Fm-3m ScB12(100)/Pnma GeS(001), coincidence cell 3
functional: r2SCAN+rVV10 with HSE06 band edges
remark: this method failed a lab check: a barrier's change between two metals on one substrate
n-type SBH: 1.47 eV
p-type SBH: 0.215 eV

Fm-3m Al(111)/P-3c1 Mg4Nb2O9(0001)
functional: r2SCAN+rVV10
remark: this method failed a lab check: work of separation
separation work: 0.662 J/m^2

R-3m YOF(0001) covered by Pnnm PtO2(100)
functional: r2SCAN+rVV10 with HSE06 band edges
band offset VBM(PtO2) − VBM(YOF): 0.838 eV
band offset CBM(PtO2) − CBM(YOF): -3.71 eV

vertical MgCl2/WTeSe heterostructure of monolayers
functional: r2SCAN+rVV10 with HSE06 band edges
band offset CBM(MgCl2) − CBM(WTeSe): 2.11 eV

Pnma NiSi(011)/Fdd2 Ba3P4(010)
functional: r2SCAN+rVV10 with HSE06 band edges
remark: this method failed a lab check: a barrier's change between two metals on one substrate
n-type SBH: 0.573 eV
p-type SBH: 0.497 eV

vertical HfSe2/phosphorene heterostructure of monolayers
functional: r2SCAN+rVV10
interfacial binding energy (E_b): 16.5 meV Å⁻²
interlayer distance d: 3.45 Å
dipole-induced potential step at the interface: 0.0203 eV

Al0.75Ga0.25N/Al0.5625Ga0.4375N heterojunction on GaN(0001)
functional: HSE06 + spin-orbit coupling
band offset CBM(Al0.5625Ga0.4375N) − CBM(Al0.75Ga0.25N): -0.262 eV
calculated band gap of Al0.75Ga0.25N: 4.54 eV
calculated band gap of Al0.5625Ga0.4375N: 4.22 eV

Sb on InP(110)
functional: r2SCAN
interface energy per unit area: 0.660 J/m^2

P42/mnm TaO2(110) on Fm-3m TaN(100)
functional: r2SCAN+rVV10
separation work: 1.86 J/m^2
d_min (film–substrate): 2.04 Å
contact potential difference V_CPD: 1.55 eV

P63/mmc V2AlC(0001) on I-42d CuGaS2(110)
functional: r2SCAN+rVV10
d_min (film–substrate): 2.28 Å
interfacial dipole shift: 0.299 eV

R-3m CuInO2(01-12) on Pnma Mg2SiO4(100)
functional: r2SCAN+rVV10
separation work: 1.29 J/m^2
d_min (film–substrate): 1.91 Å
interfacial dipole shift: 1.21 eV

vertical ZrSe2/WSeS heterostructure of monolayers
functional: r2SCAN+rVV10
interfacial binding energy (E_b): 15.6 meV Å⁻²
interlayer distance d: 3.42 Å
dipole-induced potential step at the interface: 0.0468 eV

I4/mmm TiAl3(112)/P-31m Ta2N(10-10)
functional: r2SCAN+rVV10
separation work: 3.92 J/m^2
d_min (film–substrate): 2.10 Å
contact potential difference V_CPD: 0.0193 eV

Fm-3m LiI(100)/Pm-3m SrZrO3(100)
functional: r2SCAN+rVV10
d_min (film–substrate): 1.90 Å
interfacial dipole shift: 2.68 eV

P63/mmc Re(0001)/P212121 ZnO2H2(010)
functional: r2SCAN+rVV10
d_min (film–substrate): 2.17 Å
interfacial dipole shift: 0.318 eV

C2/c SnNb2O6(001)/Pmc21 ScAlN2(100) [wurtzite (11-20)]
functional: r2SCAN+rVV10
separation work: 2.20 J/m^2
d_min (film–substrate): 1.76 Å
interfacial dipole shift: 0.901 eV

R-3m Ba3V2O8(0001)/Pm-3m BaSnO3(100)
functional: r2SCAN+rVV10
separation work: 0.887 J/m^2
d_min (film–substrate): 2.13 Å
interfacial dipole shift: -2.44 eV

Cmcm TaB(010)/P63/mmc Tc(0001), coincidence cell 4
functional: r2SCAN+rVV10
separation work: 5.34 J/m^2
d_min (film–substrate): 2.57 Å

P-6m2 MoP(0001)/P63/mmc Tb(0001)
functional: r2SCAN+rVV10
separation work: 3.98 J/m^2
d_min (film–substrate): 2.67 Å
contact potential difference V_CPD: 2.50 eV

Pr2InH2 (I4/mmm)
functional: r2SCAN
B_0: 60 GPa

P21/m Ta2Se3(10-1) on I4/mmm Ba2ZnN2(101)
functional: r2SCAN+rVV10 with HSE06 band edges
remark: this method failed a lab check: a barrier's change between two metals on one substrate
n-type SBH: 0.809 eV
p-type SBH: 0.375 eV

Cmcm InVO4(010)/P63/mmc WSe2(0001)
functional: r2SCAN+rVV10
separation work: 0.195 J/m^2
d_min (film–substrate): 3.12 Å
interfacial dipole shift: 0.374 eV

vertical MgI2/BiITe heterostructure of monolayers
functional: HSE06 with r2SCAN's spin-orbit shift
calculated band gap of BiITe: 1.17 eV
calculated band gap of MgI2: 4.25 eV

P63/mmc BN(0001)/F-43m GaSb(110)
functional: r2SCAN+rVV10
separation work: 0.226 J/m^2
d_min (film–substrate): 3.55 Å
interfacial dipole shift: -0.209 eV